harmonic transition-state theory on optB88-vdW//rev-vdW-DF2 predicts that adsorbed Co(CH<sub>2</sub>CHCH<sub>2</sub>)(CO)<sub>3</sub> splitting into adsorbed Co(CH<sub>2</sub>CHCH<sub>2</sub>)(CO)<sub>2</sub> and adsorbed CO on the Si-terminated (111) facet of CoSi<sub>2</sub>, precovered with 2.7 N(CH<sub>3</sub>)<sub>2</sub> nm⁻² (slab area 1.49 × 10⁻¹⁴ cm² per cell) (remark: the same calculation in rev-vdW-DF2 missed its lab check on clean surfaces' barriers; the path may rise further; any barrier to entering the layer is left out; only an estimate, as no saddle converged; may be too fast, as any rise to the separated fragments isn't counted) has a log10(reaction probability per collision from the gas) at 300 °C, site blocking by the layer ignored of -1.7. r2SCAN+rVV10 gives an adsorbed cobalt cluster of 4 atoms on clean distorted cubic TaN(100) (putative global minimum, unreacted with the surface) (remark: this method missed its lab check; the intact adatom is only metastable; the slab's magnetism may be an artefact; a soft, vacancy-free slab, unlike the real crystal; the flat form isn't level) an E<sub>b</sub>/n relative to isolated adatoms (positive = attractive) of 0.66 eV and a detachment energy of one atom to an isolated adatom of 0.78 eV. r²SCAN predicts that a Zn atom (bonded to 4 O; 2.59 Å from the defect) at an O vacancy with one H 4.1 Å away (charge -1; as H on metal; the missing O was bonded to 1 In and 3 Zn; the metals nearest to the vacant site are In at 1.4 Å, Zn at 1.8 Å, Zn at 2.1 Å, Zn at 2.7 Å and Zn at 3.3 Å) in a-In-Zn-O (cation ratio In:Zn = 1:3) (remark: not checked against measurements; a learned potential made the glass; it may ionize in a larger cell; metals trap two of the electrons, and in HSE06 such forms are almost never as stable as charge +1; without the cell's charged background, about 0.2 eV higher per unit of positive charge; with the core hole its sign may differ) has an initial-state contribution to the Zn 1s binding energy shift from the average over Zn atoms in the defect-free film of -0.28 eV and a Zn 1s binding energy shift without final-state effects, relative to the same atom in the absence of the defect of -0.36 eV. PBEsol on HSE06 geometries gives nickel on the silicon site (NiSi) in 3C-SiC (#216) (3C polytype, charge 0, spin 1, about Cs symmetry, nucleus: Ni with 4 C at 1.95 to 1.96 Å, part of the defect and with the most spin) (remark: not checked against measurements) a nuclear quadrupole coupling constant e²qQ/h of ⁶¹Ni of 33.1 MHz. rev-vdW-DF2 gives the transition state of N penetration into the stepped Ru(10-15) surface (between the most stable adsorbed and absorbed (≤ 2.15 Å deep) states of N, at 1.0 atoms/nm²) a Δr<sub>max</sub> (host atoms) of 0.84 Å and a lattice distortion energy of the host of 1.64 eV. ωB97M-V/SMD//B3LYP-D4 predicts that the aqueous cleavage of the Si-O bond of Si(CH3)(OH)2-OH (a cluster model of a low-k organosilicate) by water (3 further explicit waters, in pure water, associative path) (remark: this method missed its lab check) has a reactant complex (RC) electronic energy relative to infinitely separated reactants of -41.6 kJ/mol, an electronic energy of TS1 (Si–O bond formation and 2 H transfers) relative to the separated reactants of 56.2 kJ/mol, an E<sub>elec</sub> rel. to isolated reactants (INT, adduct) of 51.9 kJ/mol, an electronic energy at the second saddle point (breaking Si···O bond, 2 transfers of H) with the separated reactants taken as zero of 55.6 kJ/mol and an electronic energy change from the isolated reactants to the product complex of -42.1 kJ/mol. r2SCAN+rVV10//rev-vdW-DF2 predicts that the reaction TiF4(g) + 3 SiH4(g) → TiSi2(s) + SiF4(g) + 6 H2(g) (remark: this method missed its lab check, putting depositions too far uphill) has a reaction energy without zero-point or thermal corrections of -1.63 eV, a Gibbs reaction energy at 200 °C, all gases at 1 bar each of -3.02 eV, a Gibbs reaction energy at 300 °C, all gases at 1 bar each of -3.28 eV and a Gibbs reaction energy at 400 °C, all gases at 1 bar each of -3.56 eV. harmonic transition-state theory on r2SCAN+rVV10//rev-vdW-DF2 predicts that the reaction C2H4* → 2 CH2* on Al-terminated D023-ZrAl3(110) (remark: the same calculation in rev-vdW-DF2 missed its lab check on barriers) has a log10 of the forward rate constant in s⁻¹ at 200 °C of -4.1, a log10 of the forward rate constant in s⁻¹ at 300 °C of -1.0, a log10 of the forward rate constant in s⁻¹ at 400 °C of 1.2, a log10(k<sub>rev</sub>/s⁻¹) at 300 °C, per site at unit coverages of -7.7 and a log10 of the reactive sticking probability at 300 °C of -8.5. PBEsol ΔSCF on r2SCAN+rVV10 geometries predicts that an F atom (in C5HF6O2; bonded to C; one of 6 alike) of reacted hexafluoroacetylacetone (enol) (split into C5HF6O2 (on Zn) and H (on O)) on hydroxylated wurtzite ZnO(10-10) slab with surface densities of 3.0 terminal OH, 3.0 bridging OH and 3.0 H<sub>2</sub>O per nm² (coverage 0.75 × 10¹⁴ cm⁻²) (remark: not checked against measurements; other products may be lower) has a F 1s binding energy shift with respect to F bonded to C in Hhfac vapor, average of 6 like atoms of -1.47 eV. r²SCAN predicts that the (0001) surface plane of AlN (#186) (Al atom lying 2.41 Å under the outermost atom on one side of a 19.9 Å wurtzite slab, cut with steps in a 6.21 Å × 6.21 Å cell of angle 60°) (remark: may depend on the slab's thickness) has a net Bader charge of 2.41 e and a nearest Al–N separation of 1.811 Å. PBEsol gives O segregated at the Σ5 (310)[001] symmetric tilt grain boundary in fcc Ir (1 solute atom per 0.94 nm²) (remark: only its sign in r2SCAN was checked against measurements) a change in ideal work of separation per segregant atom, Rice-Wang thermodynamic model, segregant at its most favourable site on either fracture surface (negative if embrittling) of -2.91 eV. r2SCAN+rVV10//rev-vdW-DF2 predicts that the decomposition of MoO<sub>2</sub>Br* into MoO<sub>2</sub>* and Br* over the Mo/Si-terminated (110) facet of MoSi<sub>2</sub> in its tetragonal phase (remark: the same calculation in rev-vdW-DF2 missed its lab check; no saddle, and the path may rise further) has an energy of the highest point on the proposed path relative to the adsorbed reactant of 0.18 eV. r2SCAN ΔSCF on r2SCAN+rVV10 geometries gives a C atom (bonded to 3 H and O; C-O 1.43 Å; one of 3 alike) of intact adsorbed Ti(OMe)4 on hydroxylated monoclinic HfO2(-111), with 2.3 terminal OH and 2.3 bridging OH per nm² (coverage 0.76 per nm²) (remark: its lab check passed, but had no case like this; a bond of the surface opens) an E<sub>B</sub>(C 1s) (adsorbate-free surface E<sub>vac</sub> = 0, calibrated to one experimental line) of 291.83 eV. PBEsol ΔSCF on r2SCAN+rVV10 geometries gives a C atom (in C5H7O2; bonded to 3 H and C; one of 2 alike) of reacted acetylacetone (enol) (split into C5H7O2 (on Y) and H (on O)) on fluorinated bixbyite Y<sub>2</sub>O<sub>3</sub>(111) at a bridging F coverage of 3.1 nm⁻² (coverage 0.52 × 10¹⁴ cm⁻²) (remark: its lab check passed, but had no case like this; other products may be lower) an E<sub>B</sub>(C 1s) (adsorbate-free surface E<sub>vac</sub> = 0, calibrated to one experimental line) of 290.01 eV. optB88-vdW//rev-vdW-DF2 predicts that the reaction Al(EtCp)Cl2* → AlCl2* + (EtCp)* on Al/Co-terminated CoAl(110) (remark: the same calculation in rev-vdW-DF2 missed its lab check; an adsorbate's ring lies on the surface, and has nearly left its metal; the program warned about an electronic state) has a barrier height from the adsorbed reactant to the transition state of 0.55 eV. HSE06 on r2SCAN geometries gives a Zn atom (bonded to 4 O; 3.75 Å from the defect) at interstitial H (charge -1; as H on metal; nearest metals In at 1.8 Å, In at 2.0 Å, Ga at 3.2 Å, Zn at 3.3 Å and Ga at 3.5 Å) in a-InGaZnO (In:Ga:Zn = 3:1:1) (remark: such values missed their lab check; a learned potential made the glass; usually not the lowest form at this charge) an electric quadrupole interaction constant C_Q(⁶⁷Zn) of 29.6 MHz.